First-principles data

Br3LiSn [P21/m] (applied [100]–[010] shear of +2.25%) was studied in GGA-PBEsol, where its static permittivity equals 15.